[OFR2] NbIr2Rh (P4/mmm): density of states within about 0.4 eV of the Fermi level = 0.469 states/eV per atom
[BLYP] YPd4Sb2 (P42/mnm), neutral Y-on-Sb antisite, 28-atom cell, from the pure elements (remark: doubtful: it includes the strain energy of another functional's geometry): defect formation energy = -0.19 eV
[PBEsol] In2Ga2STe5 (010) (Cm), 4.2 Å thin film: ionization energy = 5.59 eV
[PBEsol] Sr2Pt2In (100) (C2/c), 9.9 Å thin film: density of states within about 0.2 eV of the Fermi level = 0.516 states/eV per atom
[HSE06] triclinic CaGe2O5, Se(O) defect (site 3 of 5), Se doping level: 5%: lattice constant a = 5.506 Å, lattice constant b = 5.626 Å, lattice constant c = 6.954 Å, mean distance from the doped site to its 2 nearest neighbours = 2.351 Å, change in volume per atom = 4.744 %
[HSE06] Li2TlCl3 (010) (Immm), 7.7 Å thin film: mean distance to the nearest neighbour = 2.536 Å, distance between the film's outermost nuclei = 5.400 Å, shortest distance between two atoms = 2.346 Å
[PBEsol] In2Al2PAs3 (P3m1), (11-20) surface, 8.2 Å film: electron affinity = 3.79 eV
[HSE06] RhAsTe, (001) film, about 12 Å thick, with Sb for the outermost As: ionization energy = 5.12 eV
[r2SCAN] Au2Ag (001) (I4/mmm), 12.3 Å thin film: calculated band gap = 0.00 eV
[PBEsol] PbMn2Cl6 (P-31m): mean electron mass = 1.20 m_e
[HSE06] Ca3AlO (Pm-3m), Na(Ca) defect, substitution level 1/24: density of states within about 0.4 eV of the Fermi level = 0.420 states/eV per atom
[optPBE-vdW] CaAuAgIn (F-43m), Ag(In) (q = 0) defect, vs. pure elements, 32 atoms/cell (remark: doubtful: it includes the strain energy of another functional's geometry): defect formation energy = 0.26 eV